{"compound": "Cu2Cd3Cl8", "space_group": "C2/m", "method": "r2SCAN+rVV10", "shear modulus μ [GPa]": 13, "Young's modulus [GPa]": 33}
{"compound": "DyZnPO", "space_group": "R-3m, rhombohedral", "method": "r²SCAN", "shear modulus μ [GPa]": 63, "Young's modulus [GPa]": 160}
{"compound": "Th2CN", "space_group": "R-3m, rhombohedral", "method": "r2SCAN+rVV10", "shear modulus μ [GPa]": 90, "Young's modulus [GPa]": 230}
{"compound": "CoNi", "space_group": "R-3m, rhombohedral", "experiment": "CoNi (fcc, Fm-3m): shear modulus 69.6 GPa, Young's modulus 183.4 GPa (tensile test)", "method": "r²SCAN", "shear modulus μ [GPa]": 99, "Young's modulus [GPa]": 260}
{"compound": "TiMoRe2", "space_group": "Fm-3m, cubic", "method": "r2SCAN+rVV10", "shear modulus μ [GPa]": 150, "Young's modulus [GPa]": 386}
{"compound": "Laves phase Ti2Ni3Si", "method": "r²SCAN", "shear modulus μ [GPa]": 108, "Young's modulus [GPa]": 275}
{"compound": "YAu3Zn2", "space_group": "P63/mmc, hexagonal", "method": "r²SCAN", "shear modulus μ [GPa]": 31, "Young's modulus [GPa]": 84}
{"compound": "LaRu2GeN", "space_group": "Cmcm", "method": "r²SCAN", "shear modulus μ [GPa]": 70, "Young's modulus [GPa]": 185}
{"compound": "K2C2", "space_group": "I41/acd, tetragonal", "method": "r2SCAN+rVV10", "shear modulus μ [GPa]": 9, "Young's modulus [GPa]": 23}
{"compound": "Ag2HgSnSe2S2", "space_group": "C2, monoclinic", "method": "r2SCAN+rVV10", "shear modulus μ [GPa]": 12, "Young's modulus [GPa]": 33}
{"compound": "Ta2CH2", "space_group": "P-3m1, trigonal", "method": "r²SCAN", "shear modulus μ [GPa]": 102, "Young's modulus [GPa]": 267}
{"compound": "Gd3CuO6", "space_group": "P-1", "method": "r2SCAN+U+rVV10", "shear modulus μ [GPa]": 59, "Young's modulus [GPa]": 154}